Computed values

Task: estimate the rev-vdW-DF2 result for SiF2I2* → SiF2I* + I* on Si-terminated ZrSi2(021) (c < a < b) (remark: the saddle has no imaginary mode on a rigid slab; the saddle is mainly another motion than the bond's breaking).
Answer: Si–I distance in the transition state, breaking bond 2.56 Å, total net Bader charge of the adsorbed species in the TS geometry -0.13 e and ΔZPE‡ (forward) -0.01 eV